First-principles data

DFT-HSE06 gives Ti2SiC (P4/mmm) (remark: doubtful: the cell and its end members may not have kept one structure) an energy of mixing from TiC and TiSi in the Fm-3m structure of 464.6 meV/atom.